Simulation summary

We ran HSE06 on GaB2P3 (100) (space group #44) (8.4 Å film) and found that its calculated energy gap is 1.39 eV. When SnInAg (110) (space group #216) (11.7 Å film) is calculated with GAM, the calculated energy gap is 0.00 eV.